First-principles data

Calculations on CaAsP (Pm) (T = 600 K) with r2SCAN yield a median group speed of heat-carrying modes in the direction of best heat conduction of 2.1 km s⁻¹ and a median phonon scattering time for heat-carrying modes in the direction of best heat conduction of 2.3 ps.
Calculations on p-type carriers in BiAsSe3 (R3m) with r2SCAN+SOC (remark: The undoped crystal's own electrons and holes change the coefficient by 10 μV/K or more up to 10¹⁹ per cm³ at 600 K and up to 10²⁰ at 900 K, and the second set's often at heavier doping and lower temperature too. Those values, of which some even have their sign reversed, hang on the gap, and on giving electrons and holes the same relaxation time. r2SCAN usually makes a gap too narrow. HSE06 gives these bands a gap of 0.46 eV) yield a thermopower S with 1e+18 carriers/cm³ at 300 K of 505 μV K⁻¹, a thermopower S with 1e+19 carriers/cm³ at 300 K of 320 μV K⁻¹, a thermopower S with 1e+20 carriers/cm³ at 300 K of 171 μV K⁻¹ and a thermopower S with 1e+21 carriers/cm³ at 300 K of 46 μV K⁻¹.
Calculations on Zn2SiO5 (Imm2) with r2SCAN yield a vibrational contribution to the free energy at 50 K of 79 meV per atom, a vibrational contribution to the free energy at 100 K of 77 meV per atom, a vibrational contribution to the free energy at 200 K of 67 meV per atom, a vibrational contribution to the free energy at 298 K of 51 meV per atom, a vibrational contribution to the free energy at 600 K of -32 meV per atom and a vibrational contribution to the free energy at 1000 K of -196 meV per atom.
With r2SCAN, we obtain for Cr5Ge3 (I4/mcm) a thermal pressure coefficient along the a axis at 300 K of 4.3 MPa/K, a ∂Pb/∂T at constant strain at 300 K of 4.3 MPa/K and a temperature derivative of thermal pressure in the c direction at 300 K of 4.3 MPa/K.